Computed values

methyl-functionalized amorphous SiO<sub>2</sub> (model of SiOCH) with 2.8 Si-CH<sub>3</sub>/nm² and 1.4 OH/nm², reaction [C2H3O2]* + MoO2Cl2 → Cl* + [C2H3O2]MoO2Cl at a full inhibitor layer of acetic acid (bound by AcOH + OH* → C2H3O2* + H2O; 0.7 per nm²), 1.45 nm² supercell, gas pressure 10 Pa by transition-state theory on rev-vdW-DF2//r²SCAN+rVV10 (remark: not checked against measurements; an unconfirmed saddle; one patch of a glass that a learned potential made; the slab may have a lower form; with estimated vibrations) → log10(r<sub>net</sub> / s⁻¹) per site at 250 °C, competing reactions neglected -8.7, log10(r<sub>net</sub> / s⁻¹) per site at 400 °C, competing reactions neglected -6.8, log10(r<sub>net</sub> / s⁻¹) per site at 550 °C, competing reactions neglected -5.5
a-Si<sub>3</sub>N<sub>4</sub> with an areal density of 4.3 per nm² for NH<sub>2</sub> and 4.3 per nm² for NH, reaction [C5HF6O2]* + HfCl4 → Cl* + [C5HF6O2]HfCl3 at a full inhibitor layer of hexafluoroacetylacetone (enol) (bound by Hhfac + NH2* → C5HO2F6* + NH3; 1.7 per nm²), less one molecule per cell,, 1.16 nm² supercell, gas pressure 10 Pa by transition-state theory on optB88-vdW//r²SCAN+rVV10 (remark: not checked against measurements; from a constrained structure, not a true saddle; its edge-sharing tetrahedra may be unusually reactive; one patch of a glass that a learned potential made; other bonds change too; the slab has a lower form; with estimated vibrations) → log10(r<sub>net</sub> / s⁻¹) per site at 150 °C, competing reactions neglected -12.7, log10(r<sub>net</sub> / s⁻¹) per site at 250 °C, competing reactions neglected -7.7, log10(r<sub>net</sub> / s⁻¹) per site at 350 °C, competing reactions neglected -4.4